Crystal, System, Method, Shortest N-Rh bond length between adsorbate and surface [Å]
N2 adsorbed on bare Rh(111), "coverage 1.01 per nm², intact", rev-vdW-DF2, 1.93